Simulation summary

formula, symmetry, system, method, remark, result, lab value
Cd3ZnSe4, "I-42m, No. 121", -, r2SCAN+rVV10+SOC, -, formation energy per atom -0.74 eV atom⁻¹, -
Li4HF3, Pm-3m, +0.75% shear strain between [110] and [001], DD-r2SCANH, -, calculated electronic band gap 11.49 eV, -
W6Al2GaC3, "Cm, No. 8", -, DFT (PBEsol), -, formation energy per atom 0.00 eV atom⁻¹, -
V3Au5, "Amm2, No. 38", -, PBEsol+DMFT, -, calculated electronic band gap 0.00 eV, -
YLuO3, "R32, No. 155", -, r2SCAN+D3(BJ)-ATM, doubtful, hole conductivity effective mass (directional harmonic mean) 1.788 m_0, -
delafossite YCuO2, "R-3m, No. 166", -, HSE06 hybrid DFT, -, mean atomic volume 15.3 Å³/atom, -
ZnO, "P3m1, No. 156", -, DD-RSH-CAM, -, calculated smallest valence-to-conduction band gap at the same k-point 3.856 eV, ZnO (P63mc): band gap = 3.35 eV (300 K)
P3Cl, Cmc21, -, r2SCAN+D3(BJ), -, mass density 2.660 g/cm^3; mean nearest-neighbour distance 2.117 angstrom; b-axis lattice constant 13.06 angstrom; mean distance between the P site and its first-shell neighbors 2.147 angstrom, -
Pt2Pd3, "I4/mmm, No. 139", "biaxially strained by +1.5% in the (110) plane, cell otherwise fixed", EAM (force field), -, E_strain 10.16 meV per atom; mean biaxial stress (tension positive) 6.842 GPa, -
Sc4PdNi2Cu, "R-3m, No. 166", "+4.5% shear, axes [0001] and [1-100]", r2SCAN meta-GGA, -, calculated electronic band gap 0.00 eV, -
ScAlN2, "C2/m, No. 12", -, PET-OMAD-S (machine-learned potential), -, mean atomic volume 11.4 Å³/atom, -
CsKBe2Br6, "Cm, No. 8", "(100) biaxial strain, ε = +1.5%", mBEEF, -, E_strain 1.264 meV per atom; mean biaxial stress (tension positive) 0.467 GPa, -
HfTiGe2O8, "I-4, No. 82", under 2 GPa, PET-OMat-S (machine-learned potential), -, mean atomic volume 10.1 Å³/atom, -
MoInZn2, "P4/mmm, No. 123", -, PET-OMat-S (machine-learned potential), without LO-TO splitting, top zone-centre optical mode 210 cm-1, -
Mg2B, "P-3m1, No. 164", -, HSE06 hybrid DFT, -, mean atomic volume 15.8 Å³/atom, -
BaAl2Si2, I4/mmm, -, DFT (PBEsol), -, formation energy per atom -0.34 eV atom⁻¹, -
AlSb, -, -1% strain applied along the [111] axis, DFT-LDA, -, E_strain 0.845 meV per atom; σ_uniaxial (tensile > 0) -0.950 GPa, -
TiSi3C4, "Pmm2, No. 25", "biaxially strained by +1% in the (001) plane, cell otherwise fixed", DD-r2SCANH, -, calculated smallest valence-to-conduction band gap at the same k-point 2.425 eV, -
PbTiO3, Imma, -, MACE-MPA-0 (machine-learned potential), -, formation energy per atom -2.35 eV atom⁻¹, "PbTiO3 (P4mm): formation enthalpy = -1195 kJ/mol, or -2.4765 eV/atom (298 K)"
Ca2CdZnSe2S2, C2, -, HSE06 hybrid DFT, -, me* 0.24 m_0, -
AlAg, "Pmmn, No. 59", -, r2SCAN meta-GGA, -, average DOS within approximately ±0.4 eV of the Fermi level 0.234 states/eV per atom; direction-averaged ωp 6.662 eV; ρ0λ averaged over transport directions 13.20 10⁻¹⁶ Ω m², -
Co2Ni4In2BC, "I4/mmm, No. 139", -, SOGGA11, -, mean atomic volume 12.3 Å³/atom, -
YBi3S4Se2, "Pm, No. 6", -, MGGAC, -, me* 0.35 m_0, -
GaBiO4, "Cmmm, No. 65", "+2.25% shear, axes [100] and [001]", r2SCAN meta-GGA, -, mean nearest-neighbour distance 1.993 angstrom; smallest first-neighbour distance of gallium 1.970 angstrom; maximum first-shell Ga–neighbour separation r_max 2.035 angstrom, -